{"formula": "Hf₀.₂₅Zr₀.₇₅O₂ (polar orthorhombic Pca2₁) doped with Al on 6.25% of the cation sublattice and charge-balanced by vacancies on 1.56% of O sites", "case": "stress-free, one quasi-random Zr23Hf7Al2O63 cell, single domain, axis 1 the long one and 3 along the polarization as counted from fluorite", "xc": "r²SCAN", "remark": "not checked against measurements", "elastic constant C44 [GPa]": 70, "elastic constant C55 [GPa]": 51, "elastic constant C66 [GPa]": 91}
{"formula": "Pca2₁ ZrO₂ with 6.25% Sc on cation sites and 3.12% H on anion sites", "case": "stress-free, one quasi-random Zr30Sc2O62H2 cell, single domain, axis 1 the long one and 3 along the polarization as counted from fluorite", "xc": "PBEsol", "remark": "not checked against measurements", "elastic constant C44 [GPa]": 78, "elastic constant C55 [GPa]": 81, "elastic constant C66 [GPa]": 114}
{"formula": "HfO₂ in the polar orthorhombic Pca2_1 structure with Se substituted on 6.25% of the anion sites", "case": "stress-free, Hf32O60Se4 cell, single domain, axis 1 the long one and 3 along the polarization as counted from fluorite", "xc": "r2SCAN+rVV10", "remark": "not checked against measurements", "elastic constant C44 [GPa]": 74, "elastic constant C55 [GPa]": 88, "elastic constant C66 [GPa]": 107}
{"formula": "Pca2₁ ZrO₂ with 6.25% Y on cation sites and 3.12% Cl on anion sites", "case": "stress-free, one quasi-random Zr30Y2O62Cl2 cell, single domain, axis 1 the long one and 3 along the polarization as counted from fluorite", "xc": "PBEsol", "remark": "not checked against measurements", "elastic constant C44 [GPa]": 75, "elastic constant C55 [GPa]": 79, "elastic constant C66 [GPa]": 109}
{"formula": "HfO₂ (polar orthorhombic Pca2₁) doped with Lu on 6.25% of the cation sublattice and charge-balanced by vacancies on 1.56% of O sites", "case": "(111) film at +2% biaxial strain, one quasi-random Hf30Lu2O63 cell, single domain, axis 1 the long one and 3 along the polarization as counted from fluorite", "xc": "r²SCAN", "remark": "not checked against measurements", "elastic constant C44 [GPa]": 81, "elastic constant C55 [GPa]": 53, "elastic constant C66 [GPa]": 101}
{"formula": "polar orthorhombic (Pca21) HfO2 with La on 3.12% of the cation sites and V on 3.12% of the cation sites", "case": "stress-free, one quasi-random Hf30LaVO64 cell, single domain, axis 1 the long one and 3 along the polarization as counted from fluorite", "xc": "r2SCAN+rVV10", "remark": "not checked against measurements", "elastic constant C44 [GPa]": 89, "elastic constant C55 [GPa]": 81, "elastic constant C66 [GPa]": 122}
{"formula": "polar Pca2₁ phase of Hf₀.₅Zr₀.₅O₂ with 6.25 cat.% La and 6.25 cat.% Ta", "case": "(001) film at +2% biaxial strain, one quasi-random Hf14Zr14La2Ta2O64 cell, single domain, axis 1 the long one and 3 along the polarization as counted from fluorite", "xc": "r2SCAN+rVV10", "remark": "not checked against measurements", "elastic constant C44 [GPa]": 80, "elastic constant C55 [GPa]": 58, "elastic constant C66 [GPa]": 94}
{"formula": "polar orthorhombic (Pca21) ZrO2 with Sc on 12.5% of the cation sites and Mo on 6.25% of the cation sites", "case": "stress-free, one quasi-random Zr26Sc4Mo2O64 cell, single domain, axis 1 the long one and 3 along the polarization as counted from fluorite", "xc": "HSE06", "remark": "not checked against measurements", "elastic constant C44 [GPa]": 72, "elastic constant C55 [GPa]": 47, "elastic constant C66 [GPa]": 92}
{"formula": "polar Pca2₁ phase of HfO₂ with 3.12 cat.% Sc and 3.12 cat.% V", "case": "stress-free, one quasi-random Hf30ScVO64 cell, single domain, axis 1 the long one and 3 along the polarization as counted from fluorite", "xc": "LDA", "remark": "not checked against measurements", "elastic constant C44 [GPa]": 87, "elastic constant C55 [GPa]": 81, "elastic constant C66 [GPa]": 132}
{"formula": "Pca21-phase HfO₂ doped with 12.5% Y and 6.25% Ge (cation-site basis) and containing 3.12% compensating O vacancies (O-site basis)", "case": "stress-free, one quasi-random Hf26Y4Ge2O62 cell, single domain, axis 1 the long one and 3 along the polarization as counted from fluorite", "xc": "r2SCAN+rVV10", "remark": "not checked against measurements", "elastic constant C44 [GPa]": 63, "elastic constant C55 [GPa]": 68, "elastic constant C66 [GPa]": 100}
{"formula": "polar Pca2₁ phase of Hf₀.₅Zr₀.₅O₂ with 6.25 cat.% Ba and 6.25 cat.% W", "case": "stress-free, one quasi-random Hf14Zr14Ba2W2O64 cell, single domain, axis 1 the long one and 3 along the polarization as counted from fluorite", "xc": "LDA", "remark": "not checked against measurements", "elastic constant C44 [GPa]": 80, "elastic constant C55 [GPa]": 75, "elastic constant C66 [GPa]": 111}
{"formula": "Hf₀.₂₅Zr₀.₇₅O₂ (polar orthorhombic Pca2₁) doped with Ca on 6.25% of the cation sublattice and charge-balanced by vacancies on 3.12% of O sites", "case": "stress-free, one quasi-random Zr23Hf7Ca2O62 cell, single domain, axis 1 the long one and 3 along the polarization as counted from fluorite", "xc": "r2SCAN+rVV10", "remark": "not checked against measurements", "elastic constant C44 [GPa]": 81, "elastic constant C55 [GPa]": 74, "elastic constant C66 [GPa]": 105}
{"formula": "Pca2₁ Hf₀.₅Zr₀.₅O₂ with 3.12% Al on cation sites and 1.56% H on anion sites", "case": "stress-free, one quasi-random Zr16Hf15AlO63H cell, single domain, axis 1 the long one and 3 along the polarization as counted from fluorite", "xc": "LDA", "remark": "not checked against measurements", "elastic constant C44 [GPa]": 90, "elastic constant C55 [GPa]": 94, "elastic constant C66 [GPa]": 133}
{"formula": "ZrO₂ (polar orthorhombic Pca2₁) doped with Y on 12.5% of the cation sublattice and charge-balanced by vacancies on 3.12% of O sites", "case": "(001) film at -2% biaxial strain, one quasi-random Zr28Y4O62 cell, single domain, axis 1 the long one and 3 along the polarization as counted from fluorite", "xc": "r2SCAN+rVV10", "remark": "not checked against measurements; a more distorted form of the stress-free polar phase is lower; linear only in small strains", "elastic constant C44 [GPa]": 67, "elastic constant C55 [GPa]": 68, "elastic constant C66 [GPa]": 108}
{"formula": "polar Pca2₁ phase of HfO₂ with 6.25 cat.% Ca and 12.5 cat.% Nb", "case": "stress-free, one quasi-random Hf26Nb4Ca2O64 cell, single domain, axis 1 the long one and 3 along the polarization as counted from fluorite", "xc": "LDA", "remark": "not checked against measurements; linear only in small strains", "elastic constant C44 [GPa]": 87, "elastic constant C55 [GPa]": 90, "elastic constant C66 [GPa]": 129}
{"formula": "polar orthorhombic (Pca21) ZrO2 with Mg on 3.12% of the cation sites, compensating vacancies on 1.56% of the O sites and uncompensated vacancies on 3.12% of the O sites", "case": "stress-free, one quasi-random Zr31MgO61 cell, single domain, axis 1 the long one and 3 along the polarization as counted from fluorite", "xc": "LDA", "remark": "not checked against measurements", "elastic constant C44 [GPa]": 73, "elastic constant C55 [GPa]": 79, "elastic constant C66 [GPa]": 110}
{"formula": "Pca2₁ ZrO₂ with 6.25% Al on cation sites and 3.12% Cl on anion sites", "case": "stress-free, one quasi-random Zr30Al2O62Cl2 cell, single domain, axis 1 the long one and 3 along the polarization as counted from fluorite", "xc": "r2SCAN+rVV10", "remark": "not checked against measurements", "elastic constant C44 [GPa]": 81, "elastic constant C55 [GPa]": 61, "elastic constant C66 [GPa]": 101}
{"formula": "polar orthorhombic (Pca21) Hf0.25Zr0.75O2 with Ga on 12.5% of the cation sites and compensating vacancies on 3.12% of the O sites", "case": "stress-free, one quasi-random Zr21Hf7Ga4O62 cell, single domain, axis 1 the long one and 3 along the polarization as counted from fluorite", "xc": "r2SCAN+rVV10", "remark": "not checked against measurements; the polar phase is strongly distorted", "elastic constant C44 [GPa]": 66, "elastic constant C55 [GPa]": 53, "elastic constant C66 [GPa]": 77}
{"formula": "Hf₀.₂₅Zr₀.₇₅O₂ (polar orthorhombic Pca2₁) doped with Ga on 6.25% of the cation sublattice and charge-balanced by vacancies on 1.56% of O sites", "case": "stress-free, one quasi-random Zr23Hf7Ga2O63 cell, single domain, axis 1 the long one and 3 along the polarization as counted from fluorite", "xc": "LDA", "remark": "not checked against measurements", "elastic constant C44 [GPa]": 70, "elastic constant C55 [GPa]": 66, "elastic constant C66 [GPa]": 106}
{"formula": "Ca-substituted polar orthorhombic HfO₂ with Ca on 3.12% of cation sites, having compensating vacancies on 1.56% and uncompensated vacancies on 1.56% of its O sites", "case": "stress-free, one quasi-random Hf31CaO62 cell, single domain, axis 1 the long one and 3 along the polarization as counted from fluorite", "xc": "HSE06", "remark": "not checked against measurements", "elastic constant C44 [GPa]": 92, "elastic constant C55 [GPa]": 82, "elastic constant C66 [GPa]": 121}
{"formula": "polar Pca2₁ phase of Hf₀.₅Zr₀.₅O₂ with 6.25 cat.% Al and 6.25 cat.% Ta", "case": "(001) film at 0% biaxial strain, one quasi-random Hf14Zr14Al2Ta2O64 cell, single domain, axis 1 the long one and 3 along the polarization as counted from fluorite", "xc": "PBEsol", "remark": "not checked against measurements", "elastic constant C44 [GPa]": 82, "elastic constant C55 [GPa]": 75, "elastic constant C66 [GPa]": 115}
{"formula": "Sr-substituted polar orthorhombic ZrO₂ with Sr on 3.12% of cation sites, having compensating vacancies on 1.56% and uncompensated vacancies on 1.56% of its O sites", "case": "stress-free, one quasi-random Zr31SrO62 cell, single domain, axis 1 the long one and 3 along the polarization as counted from fluorite", "xc": "r2SCAN+rVV10", "remark": "not checked against measurements", "elastic constant C44 [GPa]": 82, "elastic constant C55 [GPa]": 81, "elastic constant C66 [GPa]": 110}
{"formula": "polar Pca2₁ phase of Hf₀.₅Zr₀.₅O₂ with 3.12 cat.% Ga and 3.12 cat.% P", "case": "stress-free, one quasi-random Hf15Zr15GaPO64 cell, single domain, axis 1 the long one and 3 along the polarization as counted from fluorite", "xc": "HSE06", "remark": "not checked against measurements", "elastic constant C44 [GPa]": 81, "elastic constant C55 [GPa]": 60, "elastic constant C66 [GPa]": 101}
{"formula": "polar Pca2₁ phase of Hf₀.₅Zr₀.₅O₂ with 9.38 cat.% La and 9.38 cat.% V", "case": "stress-free, one quasi-random Hf13Zr13La3V3O64 cell, single domain, axis 1 the long one and 3 along the polarization as counted from fluorite", "xc": "PBEsol", "remark": "not checked against measurements; the polar phase is strongly distorted", "elastic constant C44 [GPa]": 55, "elastic constant C55 [GPa]": 23, "elastic constant C66 [GPa]": 57}